First-principles data

At the LAK ΔSCF on r2SCAN geometries level, an In atom (with a share of the trapped electrons; neighbours O at 2.18, 2.21, 2.23 and 2.32 Å; nearest metal In at 3.19 Å; 1.69 Å from the defect) at an O vacancy (charge 0; the missing O was bonded to 3 In; nearest metals In at 1.7 Å, In at 2.0 Å, In at 2.3 Å, Ga at 3.0 Å and Ga at 3.5 Å) in amorphous multicomponent oxide with In, Ga and Zn cations in a mole ratio of 3:2:1 (remark: not checked against measurements; a learned potential made the glass) shows an E$_{B}$(In 3d) − ⟨E$_{B}$(In 3d, defect-free film)⟩ of -0.37 eV.
According to r2SCAN ΔSCF, an In atom (neighbours O at 2.08, 2.13, 2.18, 2.19, 2.25 and 2.31 Å; nearest metal Zn at 3.04 Å) in amorphous ternary oxide containing indium and zinc in a mole ratio of 1 to 2 (defect-free, quenched sample 6) (remark: not checked against measurements; a learned potential made the glass) has an E$_{B}$(In 3d) − ⟨E$_{B}$(In 3d, defect-free film)⟩ of -0.29 eV.
At the HSE06 ΔSCF on r2SCAN geometries level, an In atom (neighbours O at 2.11, 2.14, 2.15, 2.27 and 2.35 Å; H at 1.93 Å; nearest metal In at 3.19 Å; 1.93 Å from the defect) at an O vacancy holding one H (charge +1; as H on metal; the missing O was bonded to 4 In; nearest metals In at 2.1 Å, In at 2.2 Å, In at 2.3 Å, In at 2.8 Å and In at 3.8 Å) in amorphous In-Ga-Zn oxide (In:Ga:Zn = 4:1:1) (remark: not checked against measurements; a learned potential made the glass; without the cell's charged background, about 0.2 eV higher per unit of positive charge) shows an E$_{B}$(In 3d) − ⟨E$_{B}$(In 3d, defect-free film)⟩ of 0.20 eV.
At the LAK ΔSCF on r2SCAN geometries level, an In atom (neighbours O at 2.13, 2.16, 2.19, 2.22, 2.25 and 2.37 Å; nearest metal In at 3.26 Å; 2.53 Å from the defect) at interstitial H (charge +1; as a hydroxyl; nearest metals In at 2.5 Å, In at 2.7 Å, In at 2.7 Å, In at 2.8 Å and In at 2.9 Å) in amorphous ternary oxide containing indium and gallium in a mole ratio of 2 to 1 (remark: not checked against measurements; a learned potential made the glass; without the cell's charged background, about 0.2 eV higher per unit of positive charge) shows an E$_{B}$(In 3d) − ⟨E$_{B}$(In 3d, defect-free film)⟩ of 0.53 eV.
At the HSE06 ΔSCF on r2SCAN geometries level, an In atom (neighbours O at 2.12, 2.13, 2.20, 2.22, 2.25 and 2.42 Å; nearest metal In at 3.25 Å) in amorphous ternary oxide containing indium and zinc in a mole ratio of 2 to 1 (defect-free, quenched sample 8) (remark: not checked against measurements; a learned potential made the glass) shows an E$_{B}$(In 3d) − ⟨E$_{B}$(In 3d, defect-free film)⟩ of 0.07 eV.
At the HSE06 ΔSCF level, an In atom (bonded to 5 O at 2.07 to 2.48 Å and 1 N at 2.12 Å; bonded to the added N; 0.3 Å into the amorphous InGaZnO4 from the interface) at an O vacancy with added N (charge +1; 1.6 Å into the amorphous SiO2 from the interface) in a stack of amorphous InGaZnO$_{4}$ with an amorphous SiO$_{2}$ overlayer (model #2) (remark: atoms' shifts narrowly missed their lab check; one small model of the interface) shows a defect-induced shift in the In 3d binding energy of the same atom of 0.29 eV.
At the r2SCAN ΔSCF level, an In atom (with a share of the trapped electrons; neighbours O at 2.11, 2.22, 2.31 and 2.45 Å; nearest metal Ga at 2.69 Å; 3.39 Å from the defect) at interstitial H (charge -1; as a hydroxyl; nearest metals Ga at 2.4 Å, Ga at 2.5 Å, Ga at 2.7 Å, Ga at 2.8 Å and In at 3.2 Å) in amorphous In-Ga oxide (In:Ga = 1:2) (remark: not checked against measurements; a learned potential made the glass; it may ionize in a larger cell; metals trap two of the electrons, and in HSE06 such forms are almost never as stable as charge +1; without the cell's charged background, about 0.2 eV higher per unit of positive charge) shows an E$_{B}$(In 3d) − ⟨E$_{B}$(In 3d, defect-free film)⟩ of -0.81 eV.
At the HSE06 ΔSCF on r2SCAN geometries level, an In atom (with a share of the trapped electrons; neighbours O at 2.06, 2.15 and 2.15 Å; nearest metal Ga at 2.57 Å; 1.32 Å from the defect) at an O vacancy (charge 0; the missing O was bonded to 1 In and 2 Ga; nearest metals In at 1.3 Å, Ga at 1.6 Å, In at 3.5 Å, Ga at 3.5 Å and Ga at 3.5 Å) in amorphous ternary oxide containing indium and gallium in a mole ratio of 1 to 1 (remark: not checked against measurements; a learned potential made the glass; includes a lasting rearrangement of the glass) shows an E$_{B}$(In 3d) − ⟨E$_{B}$(In 3d, defect-free film)⟩ of -0.05 eV.
According to LAK ΔSCF on r2SCAN geometries, an In atom (neighbours O at 2.07, 2.09, 2.27 and 2.31 Å; H at 1.80 Å; nearest metal In at 3.09 Å; 1.8 Å from the defect) at interstitial H (charge -1; as H on metal; nearest metals In at 1.8 Å, In at 2.0 Å, Ga at 2.9 Å, In at 3.1 Å and In at 3.3 Å) in amorphous In-Ga oxide (In:Ga = 3:1) (remark: not checked against measurements; a learned potential made the glass; usually not the lowest form at this charge; without the cell's charged background, about 0.2 eV higher per unit of positive charge) has an E$_{B}$(In 3d) − ⟨E$_{B}$(In 3d, defect-free film)⟩ of 0.22 eV.
At the LAK ΔSCF on r2SCAN geometries level, an In atom (neighbours O at 2.10, 2.11, 2.20 and 2.21 Å; H at 1.82 Å; nearest metal In at 3.24 Å; 1.82 Å from the defect) at an O vacancy with one H 3.9 Å away (charge +1; as H on metal; the missing O was bonded to 1 In and 3 Zn; the metals nearest to the vacant site are Zn at 2.0 Å, Zn at 2.1 Å, Zn at 2.4 Å, In at 2.5 Å and In at 3.0 Å) in amorphous In-Ga-Zn oxide (In:Ga:Zn = 3:1:1) (remark: not checked against measurements; a learned potential made the glass; without the cell's charged background, about 0.2 eV higher per unit of positive charge) shows an E$_{B}$(In 3d) − ⟨E$_{B}$(In 3d, defect-free film)⟩ of 0.22 eV.
At the LAK ΔSCF on r2SCAN geometries level, an In atom (neighbours O at 2.06, 2.13, 2.27 and 2.30 Å; H at 1.82 Å; nearest metal Zn at 3.29 Å; 1.82 Å from the defect) at an O vacancy holding one H (charge -1; as H on metal; the missing O was bonded to 4 In; nearest metals In at 2.0 Å, In at 2.2 Å, In at 2.3 Å, In at 2.4 Å and Zn at 3.3 Å) in amorphous ternary oxide containing indium and zinc in a mole ratio of 5 to 1 (remark: not checked against measurements; a learned potential made the glass; it may ionize in a larger cell; metals trap two of the electrons, and in HSE06 such forms are almost never as stable as charge +1; without the cell's charged background, about 0.2 eV higher per unit of positive charge) shows an E$_{B}$(In 3d) − ⟨E$_{B}$(In 3d, defect-free film)⟩ of 0.18 eV.
At the HSE06 ΔSCF on r2SCAN geometries level, an In atom (with a share of the trapped electrons; neighbours O at 2.09, 2.10, 2.22 and 2.26 Å; nearest metal Ga at 2.68 Å; 2.65 Å from the defect) at interstitial H (charge -1; as a hydroxyl; nearest metals Ga at 2.4 Å, Zn at 2.4 Å, In at 2.7 Å, Ga at 3.0 Å and Ga at 3.0 Å) in amorphous multicomponent oxide with In, Ga and Zn cations in a mole ratio of 1:3:2 (remark: not checked against measurements; a learned potential made the glass; metals trap two of the electrons, and in HSE06 such forms are almost never as stable as charge +1; without the cell's charged background, about 0.2 eV higher per unit of positive charge) shows an E$_{B}$(In 3d) − ⟨E$_{B}$(In 3d, defect-free film)⟩ of -0.63 eV.
At the LAK ΔSCF on r2SCAN geometries level, an In atom (with a share of the trapped electrons; neighbours O at 2.12, 2.16, 2.30 and 2.32 Å; nearest metal Ga at 2.66 Å; 1.63 Å from the defect) at an O vacancy holding one H (charge -1; as H on metal; the missing O was bonded to 1 In, 1 Ga and 2 Zn; nearest metals In at 1.6 Å, Ga at 1.6 Å, Zn at 2.5 Å, Ga at 2.9 Å and Zn at 2.9 Å) in amorphous multicomponent oxide with In, Ga and Zn cations in a mole ratio of 1:1:2 (remark: not checked against measurements; a learned potential made the glass; metals trap two of the electrons, and in HSE06 such forms are almost never as stable as charge +1; without the cell's charged background, about 0.2 eV higher per unit of positive charge) shows an E$_{B}$(In 3d) − ⟨E$_{B}$(In 3d, defect-free film)⟩ of -0.43 eV.
At the r2SCAN ΔSCF level, an In atom (neighbours O at 2.08, 2.19, 2.20, 2.24 and 2.29 Å; H at 1.90 Å; nearest metal In at 3.18 Å; 1.9 Å from the defect) at interstitial H (charge -1; as H on metal; nearest metals In at 1.9 Å, In at 2.0 Å, In at 2.9 Å, In at 3.3 Å and In at 3.4 Å) in non-crystalline In$_{2}$O$_{3}$ (remark: not checked against measurements; a learned potential made the glass; the structure isn't a minimum in HSE06; usually not the lowest form at this charge; without the cell's charged background, about 0.2 eV higher per unit of positive charge) shows an E$_{B}$(In 3d) − ⟨E$_{B}$(In 3d, defect-free film)⟩ of -0.22 eV.
According to HSE06 ΔSCF on r2SCAN geometries, an In atom (with a share of the trapped electrons; neighbours O at 2.08, 2.11, 2.14 and 2.30 Å; nearest metal In at 2.86 Å; 1.54 Å from the defect) at an O vacancy (charge 0; the missing O was bonded to 4 In; nearest metals In at 1.5 Å, In at 1.9 Å, In at 2.4 Å, In at 2.6 Å and In at 3.7 Å) in amorphous multicomponent oxide with In, Ga and Zn cations in a mole ratio of 10:1:1 (remark: not checked against measurements; a learned potential made the glass; includes a lasting rearrangement of the glass) has an E$_{B}$(In 3d) − ⟨E$_{B}$(In 3d, defect-free film)⟩ of -0.31 eV.
According to LAK ΔSCF on r2SCAN geometries, an In atom (with a share of the trapped electrons; neighbours O at 2.24, 2.29 and 2.39 Å; nearest metal Zn at 3.03 Å; 4.14 Å from the defect) at interstitial H (charge -1; as a hydroxyl; nearest metals Ga at 2.4 Å, Ga at 2.4 Å, Zn at 2.6 Å, Ga at 3.2 Å and Ga at 3.3 Å) in amorphous InGaZnO4 (cooled at 3 K/ps) (remark: not checked against measurements; a learned potential made the glass; it may ionize in a larger cell; metals trap two of the electrons, and in HSE06 such forms are almost never as stable as charge +1; without the cell's charged background, about 0.2 eV higher per unit of positive charge) has an E$_{B}$(In 3d) − ⟨E$_{B}$(In 3d, defect-free film)⟩ of -0.79 eV.
According to r2SCAN ΔSCF, an In atom (with a share of the trapped electrons; neighbours O at 2.16, 2.21 and 2.30 Å; nearest metal Ga at 2.99 Å; 3.71 Å from the defect) at interstitial H (charge -1; as a hydroxyl; nearest metals Ga at 2.4 Å, Ga at 2.7 Å, In at 2.8 Å, In at 3.0 Å and Ga at 3.1 Å) in amorphous In-Ga-Zn oxide (In:Ga:Zn = 1:4:1) (remark: not checked against measurements; a learned potential made the glass; metals trap two of the electrons, and in HSE06 such forms are almost never as stable as charge +1; without the cell's charged background, about 0.2 eV higher per unit of positive charge) has an E$_{B}$(In 3d) − ⟨E$_{B}$(In 3d, defect-free film)⟩ of -0.85 eV.
According to LAK ΔSCF on r2SCAN geometries, an In atom (with a share of the trapped electrons; neighbours O at 2.08, 2.12, 2.12 and 2.36 Å; nearest metal Zn at 2.53 Å; 2.2 Å from the defect) at an O vacancy with one H 2.9 Å away (charge -1; as H on metal; the missing O was bonded to 2 In and 2 Ga; the metals nearest to the vacant site are Zn at 0.9 Å, In at 2.2 Å, In at 2.4 Å, Ga at 2.6 Å and Zn at 3.4 Å) in amorphous multicomponent oxide with In, Ga and Zn cations in a mole ratio of 2:3:1 (remark: not checked against measurements; a learned potential made the glass; metals trap two of the electrons, and in HSE06 such forms are almost never as stable as charge +1; without the cell's charged background, about 0.2 eV higher per unit of positive charge) has an E$_{B}$(In 3d) − ⟨E$_{B}$(In 3d, defect-free film)⟩ of -0.52 eV.
At the HSE06 ΔSCF level, an In atom (bonded to 4 O at 2.03 to 2.11 Å and 1 F at 2.28 Å; bonded to the added F; 1.3 Å into the amorphous InGaZnO4 from the interface) at an O vacancy with added H and F (charge +2; 0.1 Å into the amorphous Al2O3 from the interface) in a stack of amorphous Al2O3 on amorphous InGaZnO4 (remark: atoms' shifts narrowly missed their lab check; one small model of the interface; includes a wider rearrangement of the stack) shows a defect-induced shift in the In 3d binding energy of the same atom of 0.26 eV.
At the HSE06 ΔSCF level, an In atom (bonded to 5 O at 2.08 to 2.15 Å; 3.3 Å from the defect's centre; 1.4 Å into the amorphous In2O3 from the interface) at an O vacancy with 2 La in place of 2 Hf beside it (charge +2; 1.5 Å into the amorphous HfO2 from the interface) in a stack of amorphous HfO2 on amorphous In2O3 (remark: atoms' shifts narrowly missed their lab check; one small model of the interface; includes a wider rearrangement of the stack) shows a core-level shift (CLS) of In 3d from its mean binding energy inside the pristine (defect-free) amorphous In$_{2}$O$_{3}$ of 0.32 eV.
At the r2SCAN ΔSCF level, an In atom (with a share of the trapped electrons; neighbours O at 2.13, 2.19, 2.23, 2.30 and 2.47 Å; nearest metal Zn at 2.66 Å; 2.08 Å from the defect) at an O vacancy (charge 0; the missing O was bonded to 2 In, 1 Ga and 1 Zn; nearest metals Zn at 1.7 Å, In at 2.1 Å, In at 2.1 Å, Ga at 2.5 Å and In at 3.3 Å) in amorphous multicomponent oxide with In, Ga and Zn cations in a mole ratio of 1:2:1 (remark: not checked against measurements; a learned potential made the glass) shows an E$_{B}$(In 3d) − ⟨E$_{B}$(In 3d, defect-free film)⟩ of -0.75 eV.
At the r2SCAN ΔSCF level, an In atom (neighbours O at 2.10, 2.16, 2.19 and 2.20 Å; H at 1.80 Å; nearest metal Zn at 3.10 Å; 1.8 Å from the defect) at an O vacancy with one H 3.7 Å away (charge +1; as H on metal; the missing O was bonded to 3 In and 2 Zn; the metals nearest to the vacant site are Zn at 2.2 Å, In at 2.2 Å, In at 2.3 Å, In at 2.5 Å and Zn at 2.5 Å) in amorphous multicomponent oxide with In, Ga and Zn cations in a mole ratio of 2:1:3 (remark: not checked against measurements; a learned potential made the glass; without the cell's charged background, about 0.2 eV higher per unit of positive charge) shows an E$_{B}$(In 3d) − ⟨E$_{B}$(In 3d, defect-free film)⟩ of 0.01 eV.